## marcasite sodium superoxide, (010)-oriented surface, 11.1 Å film
PBEsol results
work function φ: 4.78 eV

## yttrium trifluoride in Pm3̄m, no. 221
PBEsol results
m_e*: 0.65 m0

## Ge₂TiSiN₄O₂ in P1, no. 1, C_N (site 2 of 4), 25% C
HSE06 results
remark: doubtful
calculated max. energy gap near E_F: 2.373 eV

## TaWSe₄ in P6̄m2, no. 187, neutral V_Se (next to 3 Ta), 24-atom cell
PBE+D3(BJ) results
average outward movement of the atoms coordinating the defect site: -0.113 angstrom
maximum change in position of a host atom: 0.143 angstrom

## MgZnF4 in Cmmm, (100) surface, 13.4 Å film
PBEsol results
EA: 4.77 eV

## TiZrPTe2, neutral Te vacancy (next to 2 Ti and 1 Zr) in a sheet, 20-atom cell
PBE results
out-of-plane distance between the outermost atoms: 6.577 angstrom
average outward movement of the atoms coordinating the defect site: 0.127 angstrom
maximum change in position of a host atom: 0.162 angstrom

## fluorite-type nickel disilicide, (110)-oriented surface, 3.8 Å film
PBE results
average nearest-neighbour interatomic distance: 2.311 angstrom
extent of the slab's atomic coordinates along the surface normal: 2.069 angstrom
shortest nearest-neighbor distance: 2.311 angstrom

## sulvanite-type copper tantalum sulfide in P4̄3m, no. 215, neutral Sᵢ, 32-atom cell
PBE results
maximum change in position of a host atom: 1.024 angstrom

## Zr2S3Se, sheet
PBEsol results
EA: 5.36 eV

## Ge₂PBr in Pmn2₁, no. 31
LDA results
m_e*: 0.37 m0

## GaAl₃Sb₄ in Pm, no. 6
r2SCAN results
heat of formation: -0.24 eV atom⁻¹

## GaAl₅As₆ in Pmm2, no. 25
LAK results
remark: doubtful: it includes the strain energy of another functional's geometry
heat of formation: -0.56 eV atom⁻¹